{"formula": "In2 O5 V1", "sg": "#33", "case": "600 K", "xc": "r2SCAN+U", "phonon thermal conductivity [W/mK]": 2.9, "isotopically pure lattice thermal conductivity [W/mK]": 2.9, "κ_lat (grain size 100 nm) [W/mK]": 2.4, "lattice thermal diffusivity [mm²/s]": 0.86, "constant-volume heat capacity [MJ/(m³ K)]": 3.30, "specific-heat-weighted anharmonic phonon linewidth in percent of frequency": 6.5}
{"formula": "Sr3Al2P4", "sg": "Pnnm", "case": "at 300 K", "xc": "r2SCAN+rVV10", "lattice thermal conductivity (κ_l) along [100] [W/mK]": 3.2, "lattice contribution to the b-axis thermal conductivity [W/mK]": 3.0, "c-axis lattice thermal conductivity [W/mK]": 7.2}
{"formula": "Bi1 Cr1 O6 Te1", "sg": "#163", "case": "300 K", "xc": "r2SCAN+U", "phonon thermal conductivity [W/mK]": 6.4, "isotopically pure lattice thermal conductivity [W/mK]": 6.5, "κ_lat (grain size 100 nm) [W/mK]": 4.7, "lattice thermal diffusivity [mm²/s]": 2.7, "constant-volume heat capacity [MJ/(m³ K)]": 2.41, "specific-heat-weighted anharmonic phonon linewidth in percent of frequency": 1.1}
{"formula": "Zn3GaAlSe6", "sg": "R3", "case": "at 600 K", "xc": "r2SCAN meta-GGA", "phonon thermal conductivity [W/mK]": 3.0, "isotopically pure lattice thermal conductivity [W/mK]": 3.1, "κ_lat (grain size 100 nm) [W/mK]": 1.8, "lattice thermal diffusivity [mm²/s]": 1.8, "constant-volume heat capacity [MJ/(m³ K)]": 1.70, "specific-heat-weighted anharmonic phonon linewidth in percent of frequency": 3.2}